Calculated properties

Task: estimate the PBEsol result for Sr<sub>2</sub>Pt<sub>5</sub>Ag<sub>5</sub> (space group Pmmm, orthorhombic).
Answer: density of states N(E) averaged over approximately E<sub>F</sub> ± 0.4 eV 0.394 states/eV per atom

Q: What does HSE06 give for Au4Ag4Sn (space group I4/mmm)?
A: The calculated bandgap energy is 0.00 eV.

Q: What does LDA give for Y<sub>2</sub>C electride(11-20) surface (7.1 Å thick)?
A: The specific surface energy is 1.44 J/m2.

Q: What does HSE06 give for a (10-10) film of Mo2GaC (about 8 Å thick)?
A: The calculated bandgap energy is 0.00 eV.